Computed values

Crystal; System; Theory; Remark; Result
pyridine adsorbed on hydroxylated monoclinic HfO2(001), with 7.6 bridging OH per nm²; coverage 0.95 per nm², intact; ωB97M-V//r2SCAN+rVV10; not checked against measurements; E_ads (negative for stable adsorption) -1.14 eV
MeSO3H adsorbed on Si(100)-(2×1), with one Cl on each dimer atom; coverage 0.85 per nm², intact; RPBE-D3//r2SCAN+rVV10; not checked against measurements; E_ads (negative for stable adsorption) -0.28 eV
SiMe3(NHSiMe3) adsorbed on bare α-Al2O3(0001); adsorbed without dissociation, 0.73/nm²; r2SCAN+rVV10; not checked against measurements; E_ads (negative for stable adsorption) -1.92 eV
AlHI2 adsorbed on Mo(110); -; RPBE//rev-vdW-DF2; "the same calculation in rev-vdW-DF2 missed its lab check; a bond is so stretched that an adsorbate may be little more than its pieces; some starts fell apart, so it may be short-lived"; "adsorption energy (negative values indicate binding) -2.84 eV; E_form (ref. Al(s), HI(g), H2(g)) -4.28 eV"
SiCl4/a-SiO2 (dried surface, strained exposed Si, 1.4 free OH nm⁻²); adsorbed without dissociation, 0.69/nm²; RPA@PBEsol//r2SCAN+rVV10; "not checked against measurements; one small patch, and a learned potential made the glass; the surface is metastable, as it has a lower form; at best metastable, as a reacted form is lower in r2SCAN+rVV10"; E_ads (negative for stable adsorption) -0.38 eV
HNEt2 adsorbed on Ru(0001), with a quarter layer of O in hcp hollows (2×2); adsorbed without dissociation, 0.99/nm²; r2SCAN+rVV10; not checked against measurements; E_ads (negative for stable adsorption) -1.65 eV
HF adsorbed on fluorinated monoclinic ZrO2(-111), with 18.0 F per nm²; coverage 0.75 per nm², intact; RPA@PBEsol//r2SCAN+rVV10; "not checked against measurements; the surface is metastable, as it has a lower form"; E_ads (negative for stable adsorption) -0.57 eV